Simulation summary

Q: What does r²SCAN+rVV10 give for Hf adatom on a free-standing 1T-TiS2 monolayer containing a single top-layer S vacancy (relaxed adsorption geometry, approach from above) (remark: the spin state depends on the k-mesh; the atom pulls one of the sheet's from its place)?
A: The Hirshfeld moment of Hf is 0.07 μB and the net spin moment is 4 μB.